Computed values

HSE run on cesium thallium indium oxide CsTlIn₂O₄ (space group I-4, no. 82) finished: calculated VBM–CBM gap = 3.54 eV
optB86b-vdW run on Po2 Te1 (space group P-3m1, no. 164) finished: calculated VBM–CBM gap = 0.00 eV
r2SCAN+U run on Ti2GeO6 (space group P42/mnm) finished: density ρ = 4.84 g/cc, E_hull (compound itself excluded from the hull) = 27 meV atom⁻¹
r²SCAN run on Ca4MgS5 (space group I4/mmm), (110) surface finished: surface energy γ = 0.46 J m-2